Sc5AsSe5 in C2/m, (100) surface, 17.1 Å film by DFT-HSE06 -> density of states within about 0.2 eV of the Fermi energy 0.331 states/eV per atom